First-principles data

[PBEsol on rescaled r2SCAN geometries] cubic molybdenum (Mo) (space group Im3̄m), (100) cleavage through a layer of substitutional Be on Mo sites, 2.52 Be per nm² or 1 per 4 primitive cells of the plane, neutral cell, cut between atomic planes 1.58 Å apart (remark: the same calculation in r2SCAN missed its lab check; may be of another magnetic state): change in relaxed ideal work of fracture per Be atom (energy at the new surface minus that in the bulk, negative if embrittling) = -1.49 eV, relative change in relaxed W_sep vs. the pure crystal = -8.6 %